Simulation summary

formula; case; method; remark; result
aqueous Ge-H scission on germanium (GeH(GeH3)2-H cluster) with F⁻ as the etching species; 3 extra explicit H2O, [etchant] = 1 M, direct route, no adduct; LC-ωPBE-D3(BJ)/SMD//B3LYP-D4; "this method missed its lab check; ωB97M-V's barriers for Ge and SiGe are far above those from measured etch rates"; "Gibbs free energy of activation ΔG‡ at 25 °C for the greatest climb from the reactants or any previously reached minimum 180.6 kJ/mol; log₁₀(k_TST/s⁻¹) per bond (25 °C, [etchant] = 1 M) -18.8"
the aqueous cleavage of the Si-O bond of Si(OH)2-O in the ring Si(OH)2O(Si(OH)2O) (a cluster model of strained SiO2) by H3PO4; 3 further explicit waters, etchant at 1 mol/L, associative path; LC-ωPBE-D3(BJ)/SMD//B3LYP-D4; this method missed its lab check; "Gibbs free energy of activation ΔG‡ at 25 °C for the greatest climb from the reactants or any previously reached minimum 19.3 kJ/mol; log₁₀(k_TST/s⁻¹) per bond (25 °C, [etchant] = 1 M) 9.4"
acid-mediated hydrolysis of the phosphorus–fluorine bond of the [PH(O)2–F]⁻ ion by H3O⁺ in aqueous medium; extra explicit waters: 3, etchant: 1 M, mechanism: associative; r2SCAN-D4/SMD//B3LYP-D4; "this method missed its lab check; probably too high, as the hydronium must stay beside the bond"; "Gibbs free energy of activation ΔG‡ at 25 °C for the greatest climb from the reactants or any previously reached minimum 84.8 kJ/mol; log₁₀(k_TST/s⁻¹) per bond (25 °C, [etchant] = 1 M) -2.1"
the aqueous cleavage of the Si-Si bond of Si(SiH3)F2-SiH3 (a cluster model of silicon) by HF; 6 further explicit waters, etchant at 1 mol/L, associative path; r2SCAN-D4/SMD//B3LYP-D4; "this method missed its lab check; B3LYP-D4 and ωB97M-V disagree, so the saddle may be misplaced"; "Gibbs free energy of activation ΔG‡ at 25 °C for the greatest climb from the reactants or any previously reached minimum 75.5 kJ/mol; log₁₀(k_TST/s⁻¹) per bond (25 °C, [etchant] = 1 M) -0.4"
Si–O bond cleavage in Si(OH)3-OB(OH)3⁻ (borosilicate glass cluster model) by H3PO4 in aqueous solution; extra explicit waters: 3, etchant: 1 M, mechanism: associative; ωB97M-V/C-PCM//B3LYP-D4; this method missed its lab check; "Gibbs free energy of activation ΔG‡ at 25 °C for the greatest climb from the reactants or any previously reached minimum 64.4 kJ/mol; log₁₀(k_TST/s⁻¹) per bond (25 °C, [etchant] = 1 M) 1.5"
cleavage of the Si–Si bond in the Si cluster model Si(SiH3)(OH)F-SiH3 by aqueous HF2⁻; extra explicit waters: 3, etchant: 1 M, mechanism: associative; ωB97M-V/SMD//B3LYP-D4; this method missed its lab check; "Gibbs free energy of activation ΔG‡ at 25 °C for the greatest climb from the reactants or any previously reached minimum 51.5 kJ/mol; log₁₀(k_TST/s⁻¹) per bond (25 °C, [etchant] = 1 M) 3.8; log_10 of the per-bond second-order Eyring rate constant (M⁻¹ s⁻¹) at 25 °C in the dilute limit 3.8"
HF2⁻-mediated Si–N bond breaking in the Si(NHSiH3)3-NH2 cluster model of silicon nitride in water; extra explicit waters: 3, etchant: 1 M, mechanism: associative; DLPNO-CCSD(T)/CBS//B3LYP-D4 plus ωB97M-V/SMD solvation; "this method missed its lab check; ωB97M-V's Si-N barriers are far below those from measured etch rates"; "Gibbs free energy of activation ΔG‡ at 25 °C for the greatest climb from the reactants or any previously reached minimum 43.4 kJ/mol; log₁₀(k_TST/s⁻¹) per bond (25 °C, [etchant] = 1 M) 5.2"
neutral Si–N bond hydrolysis in Si(CH2SiH3)(OH)2–NHSiH3 (SiCN cluster model) in water; model with 3 extra explicit waters, reacting directly in pure water without forming an adduct; ωB97M-V/C-PCM//B3LYP-D4; "this method missed its lab check; ωB97M-V's Si-N barriers are far below those from measured etch rates"; "Gibbs free energy of activation ΔG‡ at 25 °C for the greatest climb from the reactants or any previously reached minimum 103.6 kJ/mol; decadic logarithm of the Eyring–Polanyi rate per bond in s⁻¹ at 25 °C in neat water -5.4"
breaking of the silicon-silicon bond in Si(SiH3)2(OH)-SiH3 (a molecular model of silicon) by liquid water; 3 additional explicit water molecules, pure water, associative mechanism; r2SCAN-D4/SMD//B3LYP-D4; this method missed its lab check; "Gibbs free energy of activation ΔG‡ at 25 °C for the greatest climb from the reactants or any previously reached minimum 101.2 kJ/mol; decadic logarithm of the Eyring–Polanyi rate per bond in s⁻¹ at 25 °C in neat water -4.9"
aqueous Si-O bond rupture in the SiF3-OSi(NH2)3 cluster model of Si oxynitride with HF2⁻ as the etching species; 3 additional explicit water molecules, 1 M etchant, associative pathway, not the lowest path found; PBE0-D3(BJ)/SMD//B3LYP-D4; "this method missed its lab check; rough, as a constrained structure stands in for a saddle"; Gibbs free energy of activation ΔG‡ at 25 °C for the greatest climb from the reactants or any previously reached minimum 60.3 kJ/mol
the aqueous cleavage of the Si-Ge bond of Si(OH)3-GeH3 (a cluster model of SiGe) by water; 3 further explicit waters, in pure water, associative path; ωB97M-V/C-PCM//B3LYP-D4; "this method missed its lab check; ωB97M-V's barriers for Ge and SiGe are far above those from measured etch rates"; "Gibbs free energy of activation ΔG‡ at 25 °C for the greatest climb from the reactants or any previously reached minimum 84.5 kJ/mol; decadic logarithm of the Eyring–Polanyi rate per bond in s⁻¹ at 25 °C in neat water -2.0"
hydrolysis in liquid water of the Si–C linkage of a SiF3-CH3 cluster representing a low-dielectric-constant organosilicate; 4 additional explicit water molecules, pure water, associative mechanism; PBE0-D3(BJ)/SMD//B3LYP-D4; this method missed its lab check; "Gibbs free energy of activation ΔG‡ at 25 °C for the greatest climb from the reactants or any previously reached minimum 148.2 kJ/mol; decadic logarithm of the Eyring–Polanyi rate per bond in s⁻¹ at 25 °C in neat water -13.2"
wet chemical oxidation of the Si-Si bond of Si(SiH3)2(OH)-SiH3 (Si cluster model) with aqueous H2O2; 1 further explicit water, etchant at 1 mol/L, multistep oxidation; PBE0-D3(BJ)/SMD//B3LYP-D4; this method missed its lab check; "Gibbs free energy of activation ΔG‡ at 25 °C for the greatest climb from the reactants or any previously reached minimum 116.2 kJ/mol; log₁₀(k_TST/s⁻¹) per bond (25 °C, [etchant] = 1 M) -7.6"
aqueous-phase scission of the silicon–germanium bond in SiH2F-GeH3 (a molecular model for SiGe) by the OH⁻ ion; extra explicit waters: 3, etchant: 1 M, mechanism: associative; LC-ωPBE-D3(BJ)/SMD//B3LYP-D4; "this method missed its lab check; rough, as its top isn't a saddle; ωB97M-V's barriers for Ge and SiGe are far above those from measured etch rates"; "Gibbs free energy of activation ΔG‡ at 25 °C for the greatest climb from the reactants or any previously reached minimum 36.4 kJ/mol; log₁₀(k_TST/s⁻¹) per bond (25 °C, [etchant] = 1 M) 6.4"
the aqueous cleavage of the Si-H bond of SiH(SiH3)2-H (a cluster model of silicon) by water (helped by NH3); 3 further explicit waters, etchant at 1 mol/L, associative path; ωB97M-V/SMD//B3LYP-D4; this method missed its lab check; "Gibbs free energy of activation ΔG‡ at 25 °C for the greatest climb from the reactants or any previously reached minimum 94.4 kJ/mol; log₁₀(k_TST/s⁻¹) per bond (25 °C, [etchant] = 1 M) -3.7; log_10 of the per-bond second-order Eyring rate constant (M⁻¹ s⁻¹) at 25 °C in the dilute limit -3.7"
reaction of Si(OH)3–OSi(OH)3 (model compound for SiO2) with HF and the H3O⁺ ion that cleaves the Si–O linkage in water; 1 M pre-complexed etchant, +3 explicit H2O, associative route, alternative to the lowest route found; LC-ωPBE-D3(BJ)/SMD//B3LYP-D4; this method missed its lab check; Gibbs free energy of activation ΔG‡ at 25 °C for the greatest climb from the reactants or any previously reached minimum 64.0 kJ/mol